Simulation summary

compound, symmetry, system, functional, remark, binding energy of one added H atom [eV], volume that one added H atom takes up [Å³], change of the cell's net moment with one H atom added [μB]
L12 Pt3In, -, interstitial H atom, DFT-r2SCAN, -, -0.18, 3.5, 0.00
orthorhombic Ca2LaPt intermetallic, Pnma, interstitial H atom, DFT-PBE, -, 0.77, -4.3, 0.00
tetragonal PrYMg4 intermetallic, P4/nmm, interstitial H atom, DFT-r2SCAN, 4f moments left out, 0.57, -0.6, -0.51
tetragonal ErCo4B4 (erbium cobalt boride), P42/nmc, interstitial H atom, DFT-r2SCAN, 4f moments left out, -0.68, 2.8, 0.00
rhombohedral ErNi3Al9 intermetallic, R32, interstitial H atom, DFT-r2SCAN, 4f moments left out, -0.11, 1.1, 0.00
rhombohedral Zr3Pd4 intermetallic, R-3, interstitial H atom, DFT-r2SCAN, -, 0.09, 2.4, 0.00
Sc4MgNi2Pd2, I4/mmm, interstitial H, DFT-r2SCAN, -, 1.04, 0.0, 0.79
LaErAl4, R-3m, interstitial H, DFT-r2SCAN, 4f moments left out, -0.15, 3.2, 0.00
tetragonal Ir3Ge5Si2, I4/mmm, interstitial H atom, DFT-r2SCAN, -, -1.20, 6.7, 0.00
tetragonal LuIr4B4 (lutetium iridium boride), I41/acd, interstitial H atom, DFT-r2SCAN, -, -0.89, 4.5, 0.00
tetragonal PrMg12 intermetallic, I4/mmm, interstitial H atom, DFT-r2SCAN, 4f moments left out, 0.09, 1.5, 0.00
Al3BO6, Cm, interstitial H, DFT-r2SCAN, -, -2.23, 0.2, 1
tetragonal LaCuGa3 intermetallic, I4mm, interstitial H atom, DFT-r2SCAN, -, -0.27, 3.2, 0.00
tetragonal ScMg2 intermetallic, P4/nmm, interstitial H atom, DFT-r2SCAN, -, 1.09, 1.9, -0.53
rhombohedral SrPt3 intermetallic, R-3m, interstitial H atom, DFT-r2SCAN, -, -0.13, 5.1, 0.00
tetragonal Tm2Pd2Pb intermetallic, P4/mbm, interstitial H atom, DFT-r2SCAN, 4f moments left out, 0.20, 2.4, 0.00
orthorhombic Ni3Ga2Al intermetallic, Cmcm, interstitial H atom, DFT-r2SCAN, -, -0.85, 3.7, 0.00
cubic ordered Sr0.25Ca0.75O, Pm-3m, interstitial H atom, DFT-r2SCAN, -, -2.64, 5.1, 1
DyGa3, Pm-3m, interstitial H, BEEF-vdW, 4f moments left out, -0.76, 5.1, 0.00
cubic ordered Na2W0.625Mo0.375O4, P-43m, interstitial H atom, DFT-r2SCAN, -, -1.43, 4.9, 1
cubic CaMgNi4 intermetallic, F-43m, interstitial H atom, DFT-r2SCAN, -, 0.31, 5.3, -0.65
tetragonal SmNi2Si2 (samarium nickel silicide), I4/mmm, interstitial H atom, DFT-r2SCAN, 4f moments left out, -0.22, 2.3, 0.00
hexagonal TiV2B6 (titanium vanadium boride), P6/mmm, interstitial H atom, DFT-r2SCAN, -, -1.99, 2.3, 0.00
orthorhombic Ca3Pd13Sb2 (calcium palladium antimonide), Cmmm, interstitial H atom, DFT-r2SCAN, -, 0.16, 4.3, 0.00
tetragonal MgHf2ZrN4 (magnesium hafnium zirconium nitride), I4/mmm, interstitial H atom, DFT-r2SCAN, -, -1.54, 3.6, 0.00
tetragonal ScFe2Si2 (scandium iron silicide), I4/mmm, interstitial H atom, DFT-r2SCAN, -, -0.57, 1.8, 0.10
tetragonal Zr3Cu4Si6 (zirconium copper silicide), I4/mmm, interstitial H atom, DFT-r2SCAN, -, -0.46, 2.7, 0.00
orthorhombic SrCa2Pd intermetallic, Cmcm, interstitial H atom, BEEF-vdW, -, 0.67, 0.1, 0.00
ThIrSi3, I4mm, interstitial H, DFT-r2SCAN, -, -0.62, 3.6, 0.00
hexagonal Mg3Rh intermetallic, P63cm, interstitial H atom, DFT-r2SCAN, -, 0.33, 2.8, 0.00
AcRuGa2, Cmcm, interstitial H, DFT-r2SCAN, -, 0.34, -0.6, 0.00
YNi4Zn2, P42/mnm, interstitial H, DFT-r2SCAN, -, 0.37, 1.9, 0.00